DFT results

compound	space group	method	remark	highest zone-centre vibrational wavenumber from HSE06, excluding the LO shift [cm^-1]	band strength A of the most intense infrared absorption with the HSE06 hybrid functional [km/mol per formula unit]	volume-normalized sum of all IR mode intensities calculated with HSE06 [km/mol per Å³]	HSE06 IR intensity ratio I_max/ΣI [%]	HSE06 frequency of the most intense IR mode [cm^-1]
silver hafnium fluoride AgHfF6	C2/m	HSE06	relaxed again into space group I4/m	651	860	19.12	30	467